First-principles data

[r2SCAN-D4//ωB97X-D3(BJ)] the gas-phase dissociative ionization e⁻ + SiCl3(OSiMe3) → SiCl3 + OSiMe3⁺ (rearranged) + 2 e⁻ (remark: not checked against measurements): 0 K thermochemical limit for the reaction = 11.68 eV
[LDA] superlattice of alternating rutile TiO2 and SnO2 layers in the (001) orientation, 7 and 1 cation planes in turn, stress-free, space group Pmna, the ideal rutile cell's axes a ≤ b (remark: not checked against measurements): lattice parameter along the a axis = 4.576 Å, lattice constant b = 4.576 Å, lattice parameter c = 2.955 Å, V_f.u. = 30.93 Å^3
[r2SCAN-D4//ωB97X-D3(BJ)] gas-phase dissociative electron attachment e⁻ + SiH2Et2 → SiHEt2 + H⁻ (remark: not checked against measurements): 0 K thermochemical limit for the reaction = 3.09 eV
[r2SCAN] rutile tin dioxide, boron-on-tin substitution, -1 charge state, B relaxes to an interstitial-like position next to the vacated site: interatomic distance between B and the 6th nearest of the oxygen atoms neighboring it or its starting position = 2.98 Å, stretching constant k(B–O) for the 6th nearest O among atoms neighboring B or its starting site = -0.7 eV/Å²
[ωB97M-V/SMD//B3LYP-D4 with no outer waters] the aqueous conversion of [Ge(H3SiO4)(OH)3] (tetrahedral, singlet, ligand bound by 1 O, protonated at O ×3) to [Ge(H3SiO4)(OH)3(H2O)] (trigonal bipyramidal, singlet, ligand bound by 1 O, protonated at O ×3), balanced by liquid water; ligand, in any protonation state: silicate (remark: not checked against measurements): standard free energy change ΔG° at 25 °C = 18.5 kJ mol⁻¹
[r2SCAN+rVV10] La substituting for Hf at the 180° domain wall on (010) in ferroelectric orthorhombic (Pca2_1) HfO2, defect of charge -1 at (0, 0, 0) in paraelectric parent coordinates, one per 53 Å² of wall, tetragonal pattern unreversed, polar layers unshifted, oxygen staying within its cation tetrahedron as the wall advances (remark: not checked against measurements; uncorrected for its images' field, which can attract the wall): domain-wall step barrier through the defect, easier direction = 0.071 eV, ΔE‡ of the domain-wall step through the defect, harder direction = 0.518 eV, maximum cumulative energy rise as the domain wall passes the defect, easier direction = 0.537 eV, overall barrier to wall passage through the defect, higher-barrier direction = 0.710 eV
[rev-vdW-DF2] hydroxylated α-Al2O3(0001), with 15.3 bridging OH per nm², band of the bend of OH bonded to two Al (one mode per cell) at the reacting site before the step O-HfCl3* + H2O → O-HfCl2(OH)* + HCl (earlier: HfCl4 binds at O-H and loses Cl as HCl), 1.4 nm² cell (remark: not checked against measurements): I_IR per cell (E ⊥ surface) = 14 km/mol
[HSE06 on r2SCAN geometries] InGaZnO4 (amorphous, low density, 4.75 g/cm³), O atom (bonded to 2 Ga and 1 Zn; 3.38 Å from the defect) at an O vacancy holding two H (charge +2; as one H on metal and a hydroxyl; the missing O was bonded to 2 In and 1 Zn; nearest metals In at 2.0 Å, Zn at 2.5 Å, Zn at 2.8 Å, Zn at 3.7 Å and Ga at 4.0 Å) (remark: such values missed their lab check; a learned potential made the glass; includes a lasting rearrangement of the glass): ¹⁷O QCC (C_Q) = 4.35 MHz
[DD-PBE0 on HSE06 geometries] HfO2 (space group Pca21), vacancy of O, charge -1, spin 1/2, on the O site with 4 Hf at a mean 2.18 Å, about C1 symmetry, nucleus: O with 3 Hf at 2.04 to 2.13 Å, 4.41 Å from the atom with the most spin (remark: the electron may be partly the host's own): ¹⁷O A_iso = -6.45 MHz, electron–nuclear dipolar coupling constant T for ¹⁷O (A∥ = A_iso + 2T) = -1.81 MHz, ¹⁷O NQCC = 1.51 MHz, N↑ − N↓ in the atom's Voronoi cell = 0.028 electrons
[HSE06-D3(BJ)//r2SCAN+rVV10] a-Si3N4 surface model with 4.3 NH2 sites and 4.3 NH sites per nm², etch step (*N)2(*NH)SiF + HF(g) → (*N)2SiF2 + *NH2 (HF breaking the Si-N back bond (to *NH)), Si center, neighbors before reaction F (1.61 Å), N (1.70 Å), N (1.78 Å) and N (1.82 Å), scission of the 1.70 Å bond, 1.16 nm² cell (remark: not checked against measurements; one patch of a glass that a learned potential made; one site of one small amorphous model; the surface is metastable, as it has a lower form): energy change on adsorption of the intact reactant (negative if bound) = -0.55 eV
[rev-vdW-DF2] decomposition of adsorbed CCHCHCHC to adsorbed CHCHCHC and adsorbed atomic carbon over the Si-terminated (021) surface of C49-phase TiSi2 (lattice constants a < c < b) (remark: not checked against measurements): reaction energy with each species adsorbed separately = -0.29 eV
[r2SCAN+rVV10] HfCl4 adsorbed on fluorinated monoclinic ZrO2(-111), with 18.0 F per nm², coverage 0.75 per nm², intact (remark: the surface is metastable, as it has a lower form; a bond of the surface opens): energy cost of deforming the surface to its adsorbed geometry = 1.34 eV, deformation energy of the adsorbate = 1.83 eV, interaction energy of adsorbate and substrate frozen in their adsorbed geometries = -4.03 eV, change in nonlocal dispersion energy on adsorption = -0.50 eV, change in vibrational zero-point energy (ZPE) due to adsorption = 0.03 eV, highest normal-mode wavenumber of the adsorbate in the harmonic approximation = 405 cm-1
[rev-vdW-DF2] nickel adatom on free-standing single-layer phosphorene (remark: the same atoms are lower as another defect; such values missed their lab check): (0/−) level relative to the valence band maximum = 1.43 eV, (0/−) level's depth below the conduction band minimum = -0.65 eV, (0/-1) charge transition level relative to the vacuum level = -3.72 eV
[a collision-limit estimate on ωB97M-V//PBE0-D3(BJ)] the gas-phase reaction Si2Cl6 → Si(SiCl3)Cl2 + Cl (remark: not checked against measurements): upper-bound log10 k(p→∞) at 200 °C, with k in s⁻¹ = -31.9, upper-bound log10 k(p→∞) at 300 °C, with k in s⁻¹ = -23.2, upper-bound log10 k(p→∞) at 400 °C, with k in s⁻¹ = -17.0
[HSE06-D3(BJ)//r2SCAN+rVV10] germanium (100) surface in the 2×1 reconstruction with one hydrogen atom at each end of every dimer, etch step (*Ge)GeF3 + HF(g) + HF(g) → *GeH + GeF4(g) + HF(g) (HF breaking the last Ge-Ge back bond, with a second HF as the proton's relay; once the site has reacted with 2 HF), simulation cell of 1.28 nm² (remark: r2SCAN+rVV10 missed its lab check on barriers; a barrierless path may exist; a better way to the gas may need less; other bonds change too; the products lie above the transition state; the saddle covers only part of the step): effective barrier (largest energy rise from an earlier to a later state along the pathway, including desorption) = 2.37 eV
[r2SCAN+rVV10] pristine Cu(111), reaction [C6H6N]* + Ru(EtCp)2 → EtCp* + [C6H6N]Ru(EtCp) (Ru(EtCp)2 = bis(ethylcyclopentadienyl)ruthenium) at a full inhibitor layer of aniline (bound by aniline → C6H6N* + ½ H2; 5.4 per nm²), A = 1.48 nm² per cell (remark: not checked against measurements; a surface atom is drawn up, over an unknown barrier; from a constrained structure, not a true saddle): E_TS relative to the separated reactants = 2.90 eV, activation barrier relative to the adsorbed state = 3.38 eV